Calculated properties

With DD-RSH-CAM, we obtain for a Sc_Bi center in rhombohedral Bi₂Se₃ [R3̄m] a distance from the Sc atom to its nearest neighbour, Se (charge 0) of 2.72 Å and a displacement of the Sc atom from the lattice site (charge 0) of 0.22 Å.